[hybrid DFT (HSE06)] diffusion of the pair of substitutional Al and a vacancy on Hf sites along the (100) twin boundary in monoclinic HfO2, charge -5 (remark: the same calculation in r2SCAN missed its lab check; no finite-size charge correction): activation energy for migration along [010] = 3.58 eV, activation energy for migration along [001] = 3.16 eV, lowest-direction migration energy relative to bulk = -0.12 eV
[PBEsol on r2SCAN geometries] hexagonal NbSi2 [P6_222], vacancy-mediated migration of beryllium, on Si's site, paired with a vacancy of Si (remark: not checked against measurements; activation energies built on it missed their lab check): in-plane migration barrier, (001) plane = 0.89 eV, upper limit on the migration energy for diffusion in all three dimensions = 1.08 eV, highest saddle-point energy for solute jumps, relative to the most stable solute–vacancy pair = 0.89 eV
[RPBE on r2SCAN geometries] Ti [P63/mmc], Bi migration by the vacancy mechanism, on Ti's site, paired with a vacancy of Ti (remark: not checked against measurements): in-plane migration barrier, (001) plane = 0.66 eV, upper limit on the migration energy for diffusion in all three dimensions = 0.73 eV, highest saddle-point energy for solute jumps, relative to the most stable solute–vacancy pair = 0.36 eV, solute–vacancy binding energy (positive = attractive) = 0.38 eV
[PBEsol on r2SCAN geometries] Ta4N3 [I4/mmm], Li migration by the interstitial mechanism, vacancy-ordered rock-salt structure (remark: not checked against measurements): in-plane migration barrier, (001) plane = 1.88 eV, E_m (3D) = 2.69 eV, dissolution energy of Li at the rate-limiting saddle point (reference: bulk lithium) = 5.58 eV
[DFT-PBEsol] tetragonal HfSiO4 [I4_1/amd], potassium diffusing interstitially, path: the lowest for long-range travel along one line, charge +1 (remark: not checked against measurements): E_mig = 0.03 eV, migration volume (positive if pressure raises the barrier) = 0.6 Å3, strain derivative of the migration barrier for biaxial strain in the (001) plane (tensile positive) = -19 meV/%, minimum strain derivative of the migration barrier over orientations, uniaxial stress along [100] (tensile strain positive) = -13 meV/%, maximum strain derivative of the migration barrier over orientations, uniaxial stress along [100] (tensile strain positive) = -5 meV/%
[DFT (r2SCAN)] hexagonal VN [P-6m2], indium diffusing interstitially (remark: not checked against measurements): in-plane migration barrier, (001) plane = 1.98 eV, E_m (3D) = 2.87 eV, dissolution energy of In at the rate-limiting saddle point (reference: bulk indium) = 17.64 eV
[PBEsol on r2SCAN geometries] Ni2Al3 [P-3m1], Au migration by the vacancy mechanism, on Ni's site, paired with a vacancy of Ni (remark: not checked against measurements; the whole cell distorts, so it may depend on the cell's size; an upper bound; activation energies built on it missed their lab check): E_m along [001] = 2.73 eV, upper limit on the migration energy for diffusion in all three dimensions = 2.88 eV, highest saddle-point energy for solute jumps, relative to the most stable solute–vacancy pair = 2.47 eV
[DFT (r2SCAN)] cubic Ni3Si [Pm-3m], manganese diffusing interstitially (remark: not checked against measurements): in-plane migration barrier, (100) plane = 1.17 eV, E_m (3D) = 1.42 eV, dissolution energy of Mn at the rate-limiting saddle point (reference: bulk manganese) = 4.76 eV, ΔE (true interstitial − most stable form, on a host atom's site) = 1.04 eV, migration barrier for purely interstitial diffusion, without occupying a host lattice site = 0.77 eV
[DFT-PBEsol] rutile SnO2, palladium diffusing interstitially, path: the lowest for long-range travel along one line, charge +2 (remark: not checked against measurements): E_mig = 0.87 eV, migration volume (positive if pressure raises the barrier) = -0.4 Å3, strain derivative of the migration barrier for biaxial strain in the (001) plane (tensile positive) = -19 meV/%, slope of the hopping barrier versus tensile strain for uniaxial loading along [100] = -4 meV/%
[DFT (r2SCAN)] cubic AlMo3 [Pm-3n], vacancy-mediated migration of vanadium, on Mo's site, paired with a vacancy of Mo (remark: not checked against measurements; an upper bound; activation energies built on it missed their lab check): E_m (3D) = 3.29 eV, highest saddle-point energy for solute jumps, relative to the most stable solute–vacancy pair = 3.07 eV
[PBEsol on r2SCAN geometries] orthorhombic IrSi [Pnma], gold diffusing interstitially, axes b < a < c (remark: not checked against measurements): E_m along [010] = 1.37 eV, E_m (3D) = 2.25 eV, dissolution energy of Au at the rate-limiting saddle point (reference: bulk gold) = 4.13 eV, ΔE (true interstitial − most stable form, on a host atom's site) = 0.98 eV, migration barrier for purely interstitial diffusion, without occupying a host lattice site = 2.41 eV
[DFT (r2SCAN)] diffusion of the pair of substitutional Ag and a vacancy on Si sites in bulk C11b MoSi2 (remark: not checked against measurements): E_mig = 0.91 eV
[PBEsol on r2SCAN geometries] Mo3Si [Pm-3n], Rh migration by the interstitial mechanism (remark: not checked against measurements): E_m (3D) = 0.95 eV, dissolution energy of Rh at the rate-limiting saddle point (reference: bulk rhodium) = 6.93 eV
[PBEsol on r2SCAN geometries] cubic TiC [Fm-3m], vanadium diffusing interstitially (remark: not checked against measurements): E_m (3D) = 0.80 eV, dissolution energy of V at the rate-limiting saddle point (reference: bulk vanadium) = 7.74 eV
[RPBE on r2SCAN geometries] orthorhombic Mo2C [Pbcn], lithium diffusing interstitially, axes a < c < b (remark: not checked against measurements): E_m (3D) = 1.46 eV, dissolution energy of Li at the rate-limiting saddle point (reference: bulk lithium) = 4.44 eV
[DFT (r2SCAN)] cubic NiSi2 [Fm-3m], lithium diffusing interstitially (remark: not checked against measurements): E_m (3D) = 2.43 eV, dissolution energy of Li at the rate-limiting saddle point (reference: bulk lithium) = 3.17 eV
[DFT (r2SCAN)] diffusion of the interstitial H along the coincidence interface of Al3Sc(111) with Ti(0001), matched at 1:4 surface cells, rotated by 0°, Ti strained by -1.6% and -1.6% (remark: this method missed its lab check; an idealized interface): activation energy for migration along [10-1] = 0.90 eV, activation energy for migration along [-12-1] = 0.90 eV, lowest-direction migration energy relative to bulk = 0.74 eV, migration barrier in the easiest direction minus the bulk's, plus the segregation energy = -0.74 eV
[DFT-PBEsol] diffusion of the interstitial O along the Σ5 (310)[001] symmetric tilt grain boundary in fluorite CoSi2 (remark: not checked against measurements): activation energy for migration along [001] = 1.58 eV, activation energy for migration along [1-30] = 1.36 eV, lowest-direction migration energy relative to bulk = 0.47 eV, migration barrier in the easiest direction minus the bulk's, plus the segregation energy = -1.07 eV
[DFT-PBEsol] transport of a substitutional P atom with an accompanying vacancy on the Ni sublattice along the Σ3 (112)[1-10] symmetric tilt grain boundary of CsCl-prototype NiAl (remark: not checked against measurements; a path might leave an antisite behind; may depend on the cell's width; a lower path may exist): activation energy for migration along [1-10] = 2.55 eV, lowest-direction migration energy relative to bulk = 0.59 eV, migration barrier in the easiest direction minus the bulk's, plus the segregation energy = -0.53 eV
[optB86b-vdW on r2SCAN geometries] hexagonal TaSi2 [P6_222], vacancy-mediated migration of palladium, on Si's site, paired with a vacancy of Si (remark: not checked against measurements; activation energies built on it missed their lab check): E_m along [001] = 0.66 eV, upper limit on the migration energy for diffusion in all three dimensions = 1.08 eV, highest saddle-point energy for solute jumps, relative to the most stable solute–vacancy pair = 0.66 eV
[DFT (r2SCAN)] cubic RuSi [Pm-3m], rhodium diffusing interstitially (remark: not checked against measurements): E_m (3D) = 0.57 eV, dissolution energy of Rh at the rate-limiting saddle point (reference: bulk rhodium) = 7.57 eV
[RPBE] diffusion of the O interstitial or interstitialcy along the Σ5 (310)[001] symmetric tilt grain boundary in rock-salt TiN (remark: not checked against measurements): activation energy for migration along [001] = 2.54 eV, activation energy for migration along [1-30] = 2.37 eV, lowest-direction migration energy relative to bulk = 1.49 eV, migration barrier in the easiest direction minus the bulk's, plus the segregation energy = -2.93 eV
[RPBE] diffusion of the interstitial O along the coincidence interface of Al-terminated θ-CuAl2(001) with Ta-terminated WC-type TaN(0001), matched at 3:15 surface cells, rotated by 15°, TaN strained by 0.1% and -3.7% (remark: the same calculation in r2SCAN missed its lab check; an idealized interface): activation energy for migration along [010] = 1.71 eV, activation energy for migration along [-100] = 1.71 eV, lowest-direction migration energy relative to bulk = 0.64 eV, migration barrier in the easiest direction minus the bulk's, plus the segregation energy = -0.11 eV
[RPBE on r2SCAN geometries] orthorhombic Ni2Si [Pnma], vacancy-mediated migration of vanadium, on Ni's site, paired with a vacancy of Ni, axes b < a < c (remark: not checked against measurements; activation energies built on it missed their lab check): E_m along [010] = 1.53 eV, upper limit on the migration energy for diffusion in all three dimensions = 1.82 eV, highest saddle-point energy for solute jumps, relative to the most stable solute–vacancy pair = 1.21 eV
[optB86b-vdW on r2SCAN geometries] hexagonal TaN [P-62m], rhenium diffusing interstitially (remark: not checked against measurements): E_m along [001] = 2.34 eV, E_m (3D) = 2.98 eV
[optB86b-vdW on r2SCAN geometries] V2N [P-31m], Hf migration by the vacancy mechanism, on V's site, paired with a vacancy of V (remark: not checked against measurements; activation energies built on it missed their lab check): E_m (3D) = 2.58 eV, highest saddle-point energy for solute jumps, relative to the most stable solute–vacancy pair = 1.95 eV
[RPBE on r2SCAN geometries] ZrN [Fm-3m], Cd migration by the vacancy mechanism, on Zr's site, paired with a vacancy of Zr (remark: not checked against measurements; activation energies built on it missed their lab check): E_m (3D) = 3.73 eV, highest saddle-point energy for solute jumps, relative to the most stable solute–vacancy pair = 0.99 eV
[RPBE on r2SCAN geometries] tetragonal AlTiN2 [I4_1/amd], rhodium diffusing interstitially, an ordered alloy (remark: not checked against measurements): E_m along [100] = 1.70 eV, E_m (3D) = 1.93 eV, dissolution energy of Rh at the rate-limiting saddle point (reference: bulk rhodium) = 9.35 eV
[RPBE] diffusion of the pair of substitutional Si and a vacancy on Al sites along the coincidence interface of Al-terminated θ-CuAl2(001) with O-terminated α-quartz SiO2(0001), matched at 3:5 surface cells, rotated by 15°, SiO2 strained by 3.5% and -0.4% (remark: the same calculation in r2SCAN missed its lab check; an idealized interface; a path might leave an antisite behind; may depend on the cell's width): activation energy for migration along [010] = 1.72 eV, activation energy for migration along [-100] = 1.72 eV, lowest-direction migration energy relative to bulk = 1.02 eV, migration barrier in the easiest direction minus the bulk's, plus the segregation energy = -0.74 eV
[DFT-PBEsol] cubic diamond (C), molybdenum diffusing interstitially, path: the lowest for long-range travel, charge 0: E_mig = 3.78 eV
[hybrid DFT (HSE06)] θ-Al2O3 [C2/m], Ar migration by the interstitial mechanism, path: the lowest for long-range travel along one line, charge 0 (remark: not checked against measurements): E_mig = 0.34 eV, migration volume (positive if pressure raises the barrier) = 0.1 Å3, strain derivative of the migration barrier for biaxial strain in the (001) plane (tensile positive) = -12 meV/%, slope of the hopping barrier versus tensile strain for uniaxial loading along [100] = 25 meV/%
[PBEsol on r2SCAN geometries] cubic Al [Fm-3m], vacancy-mediated migration of nickel, on Al's site, paired with a vacancy of Al (remark: not checked against measurements): E_m (3D) = 0.88 eV, highest saddle-point energy for solute jumps, relative to the most stable solute–vacancy pair = 0.88 eV, solute–vacancy binding energy (positive = attractive) = -0.05 eV